* Ti(CH$_3$)Cl$_3$ + CH$_3$ → Ti(CH$_3$)Cl$_2$ + CH$_3$Cl (abstraction, gas phase): transition-state theory with Eckart tunneling on CCSD(T)//ωB97X-D3(BJ) (remark: not checked against measurements; its basis overbinds saddles with such heavy atoms, so the barrier is probably too low) common logarithm of the high-pressure limiting rate coefficient in cm³ molecule⁻¹ s⁻¹ at 100 °C -22.0, common logarithm of the high-pressure limiting rate coefficient in cm³ molecule⁻¹ s⁻¹ at 200 °C -19.9, common logarithm of the high-pressure limiting rate coefficient in cm³ molecule⁻¹ s⁻¹ at 300 °C -18.6, common logarithm of the high-pressure limiting rate coefficient in cm³ molecule⁻¹ s⁻¹ at 400 °C -17.6
* polar o-phase (Pca21) Hf$_{0.5}$Zr$_{0.5}$O$_2$(001) with RuAl(110) top and bottom contacts shorted together, 8 cation planes thick, ordered alloy, CsCl-type RuAl strained to fit the film, abrupt single-domain model, polarization counted from cubic fluorite, with 1/2 H added for each outermost cation at its top interface, polarized away from the top interface: r²SCAN+rVV10 (remark: not checked against measurements) out-of-plane electric field E$_z$ inside the film (negative if antiparallel to P) 1.2 MV/cm
* otherwise bare Si(001)-(2×1), reaction GeCl3* → GeCl2* + Cl* (decomposition of an adsorbed fragment; the group's Cl moves to a surface Si atom that is two bonds from its site, and its Ge atom bonds to a surface Si atom that is two bonds from its site) at the two atoms of one dimer (Si-GeCl3 and Si-Cl), 2.36 nm² cell: transition-state theory on rev-vdW-DF2//r²SCAN+rVV10 (remark: r2SCAN+rVV10 missed its lab check on barriers; may be too high, as neighbouring dimers tilt alike at a saddle; the path was followed in a higher electronic state; the surface rearranged as it relaxed) log10 k$_{IS}$→TS (k in s⁻¹, IS = start of the path) at 400 °C 11.1, log10 k$_{IS}$→TS (k in s⁻¹, IS = start of the path) at 600 °C 11.5, log10 k$_{IS}$→TS (k in s⁻¹, IS = start of the path) at 800 °C 11.8, log10 k$_{IS}$→TS (k in s⁻¹, IS = start of the path) at 1000 °C 12.0
* gas-phase dissociative ionization e⁻ + La(allyl)3 → La(allyl)2 + allyl⁺ + 2 e⁻: r²SCAN-D4//ωB97X-D3(BJ) (remark: not checked against measurements) thermochemical threshold at 0 K 11.03 eV
* cubic Sc$_2$O$_3$, Au$_{i}$ defect: r²SCAN with HSE06 band edges (remark: a lower state may be missing; spin-orbit coupling matters here, and is left out; less sure for a partly filled d or f shell; a charge may not be stable; an unsure finite-size correction; the carriers may be the host's own; the host's gap may be too narrow) (5+/4+) CTL above the VBM 0.20 eV, (5+/4+) CTL below the CBM 5.49 eV
* NbSi$_2$ (space group P6$_2$22), vacancy-mediated Ag diffusion, on Si's site, paired with a vacancy of Si: PBEsol on r²SCAN geometries (remark: not checked against measurements; activation energies built on it missed their lab check) energy barrier for migration parallel to [001] 0.91 eV, upper bound on the barrier to 3D long-range migration, E$_m$ 1.18 eV, E$_{saddle}$,max (solute hops) − E$_{min}$ (solute–vacancy pair) 0.54 eV
* Nb on Ru's site in amorphous Ru37Ta37N26, mean over sites: DFT (r2SCAN) (remark: not checked against measurements; a learned potential made the glass; only 2 sites gave a value) E$_{sub}$ (vs. bulk Nb and bulk Ru) 0.03 eV
* gaseous TaF4(OtBu), name: (tert-butoxo)tetrafluorotantalum: binary-encounter-Bethe (BEB) theory on G0W0 levels//ωB97X-D3(BJ) (remark: not checked against measurements) σ$_{max}$ (total electron-impact ionization) 20.4 Å², position of the maximum in the electron ionisation cross-section 94 eV
* SiHMe3 adsorbed on α-cristobalite SiO2(101) with 4.9 F per nm², coverage 0.61 per nm², intact: HSE06-D3//r²SCAN+rVV10 (remark: not checked against measurements) adsorption energy, defined as E(adsorbate/surface) − E(surface) − E(free adsorbate) -0.46 eV
* amorphous 4:2:3 indium-gallium-zinc oxide, In atom (bonded to 6 O; 3.83 Å from the defect) at an O vacancy (charge 0; the missing O was bonded to 2 In and 1 Zn; nearest metals In at 1.8 Å, Zn at 2.0 Å, In at 2.1 Å, In at 3.5 Å and Ga at 3.5 Å): HSE06 on r²SCAN geometries (remark: such values missed their lab check, which had only other elements; a learned potential made the glass; the sign means little, as η is near 1) C_Q(¹¹⁵In) -87 MHz
* zinc blende AlN with Zn on 8.33% of the cation sites and Sn on 8.33% of the cation sites, stress-free, one quasi-random Al40Zn4Sn4N48 cell: DFT (r2SCAN) (remark: not checked against measurements) energy relative to the wurtzite phase 20.1 meV per formula unit
* the fourth transition state in the aqueous cleavage of the Ge-O bond of Ge(OH)3-OGe(OH)3 (a cluster model of GeO2) by acid hydrolysis with H3O⁺, 4 further explicit waters, etchant at 1 mol/L, associative path; at this point: Ge-O breaks: B3LYP-D4/C-PCM d(Ge–O) for the bond to the leaving group 2.434 angstrom, imaginary frequency magnitude 69 cm^-1